DFT results

1. Ag substituting for Ta in amorphous TaC, site average: r²SCAN (remark: not checked against measurements; a learned potential made the glass; some hops differ from the host atom's; only 1 site gave a value; sites were chosen for an easy hop of the host's atom) ΔQ relative to Ta self-diffusion (ΔE_m − E_b, vacancy mechanism, E_b > 0 for attraction) -0.27 eV
2. non-crystalline In–Ga–Zn oxide with [In]:[Ga]:[Zn] = 4:1:1, O atom (bonded to 3 In and 1 Zn; 3.56 Å from the defect) at an O vacancy with one H 3.6 Å away (charge -1; as H on metal; the missing O was bonded to 2 In, 1 Ga and 1 Zn; the metals nearest to the vacant site are Zn at 1.8 Å, In at 1.8 Å, Zn at 2.5 Å, In at 2.7 Å and In at 3.5 Å): r²SCAN (remark: not checked against measurements; a learned potential made the glass; it may ionize in a larger cell; metals trap two of the electrons, and in HSE06 such forms are almost never as stable as charge +1; without the cell's charged background, about 0.2 eV higher per unit of positive charge; with the core hole its sign may differ) initial-state O 1s core-level binding energy shift relative to the O average in the defect-free film 0.38 eV, O 1s binding energy shift without final-state effects, relative to the same atom in the absence of the defect 0.20 eV
3. non-crystalline Ga2O3, O atom (bonded to 3 Ga; 2.73 Å from the defect) at an O vacancy (charge +2; the missing O was bonded to 3 Ga; nearest metals Ga at 1.9 Å, Ga at 1.9 Å, Ga at 2.0 Å, Ga at 3.1 Å and Ga at 3.2 Å): r²SCAN (remark: such values missed their lab check; a learned potential made the glass) ¹⁷O quadrupole coupling C_Q (eQV_zz/h) 6.23 MHz, quadrupolar asymmetry parameter η_Q 0.12
4. HfB2 (space group P6/mmm), Ni on B's site: r²SCAN (remark: not checked against measurements; may not be converged with the cell's size) dissolution energy of Ni with elemental bulk Ni and B as reference states 1.80 eV